Sc2(CN2)3 (scandium carbodiimide) (C2/m, no. 12) / r²SCAN / static dielectric constant 11
KScTe2 (R-3m, no. 166) / GGA-PBEsol / static dielectric constant 16
AuKSe (Pmma, no. 51) / r2SCAN+rVV10 / static dielectric constant 9
BrClO4Sr (Cm, no. 8) / r²SCAN / static dielectric constant 6